DFT results

| Compound | Space group | System | Theory | Result |
|---|---|---|---|---|
| CuZr$_2$Sb$_3$ | #115 | Sn$_\text{Sb}$ (8-fold site), 1 of 12 replaced | DFT-PBEsol | ΔE$_{sub}$ 0.66 eV |
| CdI$_2$ | - | two-dimensional crystal | DFT-HSE06 | calculated max. energy gap near E$_F$ 3.480 eV; calculated gap between the highest occupied and lowest unoccupied levels 3.480 eV |
| Sc$_3$SiN | - | (100)-cut slab, slab thickness of about 9 Å, surface indexed in the ordered cell | MS0 | vacuum work function 2.44 eV |
| Li$_2$CuRhO$_4$ | #10 | - | optB86b-vdW | electronic density of states near the Fermi level (within about 0.4 eV) 0.474 states/eV per atom; near-E$_F$ spin polarization -2.84 %; largest local spin magnetic moment μ$_{spin}$ 0.397 Bohr magnetons |
| Sc$_4$Ir$_3$ | #166 | Nb$_\text{Sc}$ (7-fold site), 1 of 16 replaced | DFT-PBEsol | ΔE$_{sub}$ 0.76 eV |
| CaPdO3 | Cmcm | neutral Ca vacancy, 30-atom cell, from the pure elements | DFT-r2SCAN | defect formation enthalpy ΔH$_f$ 8.68 eV |
| TaMo3Se6Te2 | P3m1 | - | DFT-r2SCAN | electronic density of states near the Fermi level (within about 0.4 eV) 0.203 states/eV per atom; near-E$_F$ spin polarization -3.91 %; largest local spin magnetic moment μ$_{spin}$ 0.376 Bohr magnetons |
| Sc$_6$Ru$_5$Co | #71 | - | DFT-r2SCAN | lattice constant a 4.497 Å; unit-cell parameter b 6.368 Å; length of lattice vector c 13.47 Å |